First-principles data

GdAg6O8Cl (space group Fm-3m) | r2SCAN | intraband plasma frequency: 2.22 eV | Fermi velocity v_F (rms): 2.20 ×10⁵ m/s | ρ_0λ product: 23.2 ×10⁻¹⁶ Ω m² | degree of transport spin polarisation: 14 %
TaNbCo (space group Fmmm) | r2SCAN | average volume of tantalum atoms by Bader partitioning: 16.3 Å^3 | average volume of niobium atoms by Bader partitioning: 15.4 Å^3 | average volume of cobalt atoms by Bader partitioning: 14.3 Å^3
orthorhombic Pd5 Sb3 Sr2 (space group #72) | r2SCAN | average Bader charge of Sr: 1.44 e | average Bader charge of Pd: -0.59 e | average Bader charge of Sb: 0.02 e
monoclinic La1 Sc5 (space group #8) | r2SCAN | total magnetic moment per atom: 0.00 μB per atom
tetragonal Ca1 P3 Pd4 (space group #123) | r2SCAN | reflectance dip wavelength: 490 nm | dip reflectivity R_dip: 28 %
W2Cr3Si (space group R-3m) | r2SCAN | 5d-projected electron count per W site in the occupied bands: 5.0 | W 5d-band center vs. E_F (occupied states): -3.00 eV | 3d-projected electron count per Cr site in the occupied bands: 5.2 | Cr 3d-band center vs. E_F (occupied states): -2.61 eV | 3p-projected electron count per Si site in the occupied bands: 2.9 | Si 3p-band center vs. E_F (occupied states): -4.84 eV
monoclinic As1 Ni1 P2 Si1 (space group #8) | r2SCAN | 11 component of the elastic stiffness tensor in Voigt notation: 259 GPa | 12 component of the elastic stiffness tensor in Voigt notation: 47.5 GPa | 13 component of the elastic stiffness tensor in Voigt notation: 81.1 GPa | 22 component of the elastic stiffness tensor in Voigt notation: 211 GPa | 23 component of the elastic stiffness tensor in Voigt notation: 61.1 GPa | 33 component of the elastic stiffness tensor in Voigt notation: 186 GPa
triclinic O12 Ti3 Y4 (space group #2) | r2SCAN | electron band mass: 12.00 m_0